OH-terminated α-cristobalite SiO2(101) with 4.9 single Si-OH groups per nm², band of the bend of CH bonded to two C and Ir (the 2nd highest in wavenumber of 8 such; 2 modes per cell) at the reacting site after the step O-H* + Ir(EtCp)(cod) → O-Ir(cod)* + EtCpH (cod = 1,5-cyclooctadiene), A_cell = 1.6 nm²
functional: r²SCAN+rVV10
remark: not checked against measurements; the product may have lower forms
infrared intensity (per cell, field normal to the surface): 0.0 km/mol

Si(100)-(2×1), with one H on each dimer atom, band of the bend of SiH bonded to three Si (6 modes per cell) at the reacting site after the step Si-H* + SiCl4 → Si-SiCl3* + HCl, 1.2 nm² cell
functional: r²SCAN+rVV10
remark: not checked against measurements; the product may have lower forms
infrared intensity (per cell, field normal to the surface): 0.8 km/mol

bare Mo(110), band of the wag of CH2 bonded to C and three Mo (one mode per cell) at the reacting site before the step Et* + H* → C2H6 (earlier: C2H6 dissociates at a bond to H), 1.1 nm² cell
functional: r²SCAN+rVV10
remark: not checked against measurements
infrared intensity (per cell, field normal to the surface): 1.8 km/mol

pristine α-Al2O3(0001), band of the C-H stretch of CH3 bonded to Si (the lower in wavenumber of 2 such; one mode per cell) at the reacting site after the step SiMe3Cl → SiMe3* + Cl*, A_cell = 1.4 nm²
functional: DFT (PBEsol)
remark: not checked against measurements; other bonds also changed, which the equation doesn't show; the product may have lower forms; rough, from few k-points
infrared intensity (per cell, summed over both in-plane directions): 74 km/mol

amorphous HfO2 with 6.7 OH per nm², band of the rock of CH3 bonded to Si (the highest in wavenumber of 3 such; 3 modes per cell) at the reacting site after the step O-H* + SiMe3(NMe2) → O-SiMe3* + HNMe2, 1.2 nm² cell
functional: r²SCAN+rVV10
remark: not checked against measurements; one small patch, and a learned potential made the glass; the product may have lower forms
infrared intensity (per cell, field normal to the surface): 38 km/mol

bare Ir(111), band of the C-H stretch of CH bonded to two C, Ir and Ru (one mode per cell) at the reacting site after the step Ru(EtCp)2 → C14H17Ru* + H* (Ru(EtCp)2 dissociates at a C-H bond of an ethyl's CH3), 1.0 nm² cell
functional: DFT (PBEsol)
remark: not checked against measurements; the product may have lower forms
infrared intensity (per cell, field normal to the surface): 6.2 km/mol

bare Ru(0001), band of the skeletal bend at N bonded to two C and two Ru (mixed with the antisymmetric Ru-N stretch of N bonded to two C and two Ru; skeletal bend at Ru bonded to N and 9 Ru; the lower in wavenumber of 2 such; one mode per cell) at the reacting site after the step SiMe3* → SiMe2* + Me* (earlier: SiMe3(NMe2) dissociates at its bond to NMe2), 1.0 nm² cell
functional: DFT (PBEsol)
remark: not checked against measurements; the product may have lower forms
infrared intensity (per cell, field normal to the surface): 0.1 km/mol

β-Si3N4(0001) with NH2 and NH coverages of 6.0 and 6.0 nm⁻², band of the wag of NH2 bonded to Hf and Si (mixed with the Si-N stretch of NH bonded to Hf and Si; the higher in wavenumber of 2 such; 2 modes per cell) at the reacting site after the step N-H* + N-HfCl3* → (N)2HfCl2* + HCl (earlier: HfCl4 binds at N-H and loses Cl as HCl), A_cell = 1.5 nm²
functional: DFT (PBEsol)
remark: not checked against measurements; another conformer than in r2SCAN+rVV10; the product may have lower forms
infrared intensity (per cell, field normal to the surface): 58 km/mol

Ge(100)-2×1 saturated with one SH and one H per dimer (SH groups aligned on one side of the row), band of the antisymmetric Hf-N stretch of N bonded to two C and Hf (mixed with the rock of CH3 bonded to N; symmetric N-C stretch of CH3 bonded to N; one mode per cell) at the reacting site after the step S-H* + Hf(NMe2)4 → S-Hf(NMe2)3* + HNMe2, A_cell = 1.3 nm²
functional: rev-vdW-DF2
remark: not checked against measurements; the product may have lower forms
infrared intensity (per cell, field normal to the surface): 3.6 km/mol

amorphous InGaZnO4 with 6.9 OH/nm², band of the O-H stretch of OH bonded to Ga and In (one mode per cell) at the reacting site before the step O-H* + TiCl4 → O-TiCl3* + HCl, A_cell = 1.2 nm²
functional: DFT (PBEsol)
remark: not checked against measurements; one small patch, and a learned potential made the glass
infrared intensity (per cell, field normal to the surface): 12 km/mol

clean 2×1-reconstructed Si0.75Ge0.25(001) surface, band of the antisymmetric Si-H stretch of SiH2 bonded to Si (one mode per cell) at the reacting site after the step Si2H6(g) → Si2H5* + H* (at the two atoms of one dimer (bare Si and bare Si)), A_cell = 2.4 nm²
functional: DFT (PBEsol)
remark: not checked against measurements; the product may have lower forms
infrared intensity (per cell, field normal to the surface): 14 km/mol